At the RPBE//rev-vdW-DF2 level, the reaction Ru(dmbd)(CO)3* → Ru(dmbd)(CO)2* + CO* on Ru(0001) (dmbd: 2,3-dimethylbutadiene) (remark: a ligand is bound by another atom than usual; the top lies below the separated reactants or products) shows an E_a from the adsorbed reactant of -0.03 eV.
At the rev-vdW-DF2 level, *NBN → *BN + *N over Rh(211) (remark: this method missed its lab check; the barrier may be too low, as DFT didn't follow the whole path) shows an E_a from the adsorbed reactant of 0.62 eV.
At the RPBE//rev-vdW-DF2 level, CH3CH2CH3* → CH3CHCH3* + H* on the Si-terminated tetragonal WSi2(112) surface (remark: the reactant is unbound in this method, so this means little) shows an E_a from the adsorbed reactant of 1.63 eV.
At the optB88-vdW//rev-vdW-DF2 level, CNH2* → CNH* + H* on the Si-terminated CoSi2(111) surface (remark: the same calculation in rev-vdW-DF2 missed its lab check) shows an E_a from the adsorbed reactant of 1.16 eV.
At the r²SCAN+rVV10//rev-vdW-DF2 level, the elementary step Si(CH3)2(OC(CH3)(CHC(CH3)(O)))* → Si(CH3)2* + acac* over Mo(110) (acac: acetylacetonate) (remark: the same calculation in rev-vdW-DF2 missed its lab check) shows an E_a from the adsorbed reactant of 0.15 eV.
At the optB88-vdW//rev-vdW-DF2 level, CH3C(CH)OH* → CH3C(CH)O* + H* on the Al-terminated RuAl(100) surface (remark: the same calculation in rev-vdW-DF2 missed its lab check) shows an E_a from the adsorbed reactant of 0.41 eV.
At the r²SCAN+rVV10//rev-vdW-DF2 level, the surface reaction PF_ads → F_ads + P_ads on the Si termination of IrSi(011) (cell parameters b < a < c) (remark: the same calculation in rev-vdW-DF2 missed its lab check) shows an E_a from the adsorbed reactant of 0.24 eV.
According to rev-vdW-DF2, the SiHF_ads → SiF_ads + H_ads step on the Ru/Si-terminated surface of CsCl-type RuSi(110) (remark: this method missed its lab check) has an E_a from the adsorbed reactant of 0.67 eV.
According to optB88-vdW//rev-vdW-DF2, CH3CH* → CH2CH* + H* on the Si-terminated NbSi2(10-12) surface (remark: the same calculation in rev-vdW-DF2 missed its lab check) has an E_a from the adsorbed reactant of 0.66 eV.
At the optB88-vdW//rev-vdW-DF2 level, the reaction chain-C6* → 2 CCC* on Si-terminated C54-TiSi2(111) (chain-C6: a chain of bare carbon atoms) (remark: the same calculation in rev-vdW-DF2 missed its lab check; the surface itself rearranges; a much lower path may exist) shows an E_a from the adsorbed reactant of 1.73 eV.
At the optB88-vdW//rev-vdW-DF2 level, Ir(CH2CHCH2)(CO)2* → Ir(CO)2* + CH2CHCH2* on Ir(211) (remark: the same calculation in rev-vdW-DF2 missed its lab check) shows an E_a from the adsorbed reactant of 0.37 eV.
According to r²SCAN+rVV10//rev-vdW-DF2, the elementary step *SiI2N(C(CH3)(NCH(CH3)2))(CH(CH3)2) → *iPr-amd + *SiI2 on CoSi(100) (Co/Si-terminated) (iPr-amd: N,N'-diisopropylacetamidinate) (remark: the same calculation in rev-vdW-DF2 missed its lab check; the barrier may be too low, as DFT didn't follow the whole path; the slab's lower magnetic state isn't used) has an E_a from the adsorbed reactant of 0.40 eV.
According to optB88-vdW//rev-vdW-DF2, the reaction CH3CH2I* → CH2CH2I* + H* on Ni(111) (remark: the same calculation in rev-vdW-DF2 missed its lab check; further bonds break past the saddle) has an E_a from the adsorbed reactant of 0.99 eV and an energy of the activated complex relative to the reactant in the gas phase of -0.12 eV.
According to RPBE//rev-vdW-DF2, the reaction AlH(Cp)* → AlH* + (Cp)* on Al/Ni-terminated NiAl(110) (remark: the barrier may be too low, as DFT didn't follow the whole path) has an E_a from the adsorbed reactant of 1.78 eV.
At the rev-vdW-DF2 level, the reaction Mo(CO)5* → Mo(CO)4* + CO* on Si-terminated hexagonal MoSi2(10-11) (remark: this method missed its lab check; the surface itself rearranges) shows an E_a from the adsorbed reactant of 0.35 eV.
According to rev-vdW-DF2, NH2NH* → NH2N* + H* on the N-terminated ε-TaN(10-11) surface (remark: this method missed its lab check) has an E_a from the adsorbed reactant of 0.87 eV.
According to RPBE//rev-vdW-DF2, the dissociation of adsorbed ZnCl into adsorbed Zn and Cl on Cu(111) has an E_a from the adsorbed reactant of 0.61 eV.
At the optB88-vdW//rev-vdW-DF2 level, *HCHO → *CH2 + *O on the Al/Rh-terminated RhAl(110) facet (remark: the same calculation in rev-vdW-DF2 missed its lab check) shows an E_a from the adsorbed reactant of 0.45 eV and an energy of the activated complex relative to the reactant in the gas phase of -0.78 eV.
At the optB88-vdW//rev-vdW-DF2 level, *CoH(PF2)(PF3) → *Co(PF2)(PF3) + *H on the Al/Co-terminated CoAl(110) facet (remark: the same calculation in rev-vdW-DF2 missed its lab check) shows an E_a from the adsorbed reactant of 0.15 eV.
According to optB88-vdW//rev-vdW-DF2, the dissociation of adsorbed ZnF into adsorbed Zn and F on W(110) (remark: the same calculation in rev-vdW-DF2 missed its lab check) has an E_a from the adsorbed reactant of 0.02 eV.
According to r²SCAN+rVV10//rev-vdW-DF2, the reaction C2H2* → CHC* + H* on Al-terminated θ-CuAl2(001) (remark: the same calculation in rev-vdW-DF2 missed its lab check) has an E_a from the adsorbed reactant of 1.73 eV and an energy of the activated complex relative to the reactant in the gas phase of -0.74 eV.
At the rev-vdW-DF2 level, the H-elimination step cyclo[C(CH2CH3)CH2CH2CH2CH2]* → cyclo[C(CH2CH3)CH2CH2CH2CH]* + H* on a NiSi(111) slab with Ni/Si termination (remark: this method missed its lab check) shows an E_a from the adsorbed reactant of 1.28 eV.
At the rev-vdW-DF2 level, MoO(NH2)* → Mo(NH2)* + O* on the Mo/N-terminated β-Mo2N(001) surface (remark: this method missed its lab check) shows an E_a from the adsorbed reactant of 1.82 eV.
At the r²SCAN+rVV10//rev-vdW-DF2 level, the dissociation of adsorbed CH2CCH into adsorbed CH2 and CHC on the Si-terminated NiSi2(111) surface (remark: the same calculation in rev-vdW-DF2 missed its lab check) shows an E_a from the adsorbed reactant of 2.31 eV.
At the optB88-vdW//rev-vdW-DF2 level, the elementary step Al(CH3)ClF* → Al(CH3)Cl* + F* on the Al-terminated (110) surface of γ-TiAl (remark: the same calculation in rev-vdW-DF2 missed its lab check) shows an E_a from the adsorbed reactant of 0.59 eV and an energy of the activated complex relative to the reactant in the gas phase of -1.23 eV.
At the rev-vdW-DF2 level, the dissociation of adsorbed SiCl3CH3 into adsorbed CH3 and SiCl3 on the Si-terminated Mo3Si(110) surface (remark: this method missed its lab check; only an estimate, as no saddle converged; further bonds break past the saddle) shows an E_a from the adsorbed reactant of 1.32 eV and an energy of the activated complex relative to the reactant in the gas phase of 0.84 eV.